At the PBEsol on HSE06 geometries level, C on the O site in monoclinic gallium(III) oxide (charge +3, spin 1/2, on the O site with 3 Ga at a mean 1.91 Å, about C1 symmetry, nucleus: Ga with 4 O at 1.79 to 1.94 Å, 2.67 Å from the atom with the most spin) (remark: this charge is never the stable one; the isotropic part lacks core polarization) shows a ⁶⁹Ga isotropic hyperfine coupling of 76.0 MHz and an axial hyperfine coupling constant b of ⁶⁹Ga (with A∥ = a + 2b) of 5.44 MHz.
At the transition-state theory on r2SCAN+rVV10 level, MoO2Cl2 adsorbed on a full inhibitor layer of butanoic acid (bound by nPrCOOH + OH* → C4H7O2* + H2O; 3.4 per nm²), less one molecule per cell, on amorphous SiO2 surface with an OH density of 4.1 nm⁻² (1.45 nm² cell, gas at 10 Pa) (remark: not checked against measurements; one patch of a glass that a learned potential made; the slab has a lower form; with estimated vibrations) shows a log10 of the equilibrium fractional coverage by the intact molecule at 400 °C, ignoring reactions of -8.2.
At the hybrid DFT (HSE06) level, substitutional N on the O site near the a-SiO2/a-InGaZnO4 interface, model 2 (1.5 Å into the amorphous InGaZnO4 from interface 1) (remark: one site in one model; one charge is only metastable; the glass itself may hold the carrier; this method missed its lab check) shows a 0/-1 trap level above the valence band edge of amorphous InGaZnO4 of 2.78 eV.
According to hybrid DFT (HSE06), a Si atom (bonded to 3 N at 1.73 to 1.83 Å and 1 Si at 2.35 Å; 1.4 Å into the amorphous Si4O5N2 from the interface) in a stack of Si4O5N2-covered Si(001) (remark: one small model of the interface) has a ground-state IAO charge of Si of 1.19 e.